Simulation summary

* P63/mmc MoS2(0001) on Fmmm Rb2P3(111): r²SCAN+rVV10 work of separation 0.362 J/m², shortest distance across 3.26 Å, interface dipole 1.91 eV
* I41/a NbO2(100) on F-43m BN(110): r²SCAN+rVV10 with HSE06 band edges valence offset (film less substrate) 1.15 eV, conduction offset (film less substrate) -3.13 eV
* aragonite-type LaBO₃ (011) on top of hexagonal WSe₂ (0001): r²SCAN+rVV10 work of separation 0.402 J/m², shortest distance across 3.26 Å, interface dipole -0.262 eV
* rhombohedral CaPtF₆ (01-12) on top of monoclinic As₂Te₃ (001): r²SCAN+rVV10 work of separation 0.190 J/m², shortest distance across 2.71 Å, interface dipole 0.514 eV
* tetragonal InGaAs₂ (100) [zincblende (110)]/cubic CdS (110) interface: r²SCAN+rVV10 with HSE06 band edges valence offset (film less substrate) 1.44 eV, conduction offset (film less substrate) -0.108 eV
* monoclinic TaAs₂ (20-1) on top of cubic ZrC (100): r²SCAN+rVV10 work of separation 1.40 J/m², shortest distance across 2.11 Å, contact potential 1.33 eV
* trigonal ThCu₂P₂ (0001)/rhombohedral Bi₂Se₃ (0001) interface: r²SCAN+rVV10 with HSE06 band edges valence offset (film less substrate) 1.04 eV, conduction offset (film less substrate) 1.16 eV
* I4mm BaSrTi2O6(110) [perovskite (100)] on P42/nmc ZrO2(001): r²SCAN+rVV10 work of separation 1.59 J/m², shortest distance across 1.92 Å, interface dipole -0.693 eV